Crystal	Space group	Functional	Result
boron arsenide(100)	P4₂/mnm	r2SCAN meta-GGA	valence band maximum below the vacuum level 4.91 eV
MgP₄Te	Pc	r²SCAN+rVV10	calculated bandgap 0.36 eV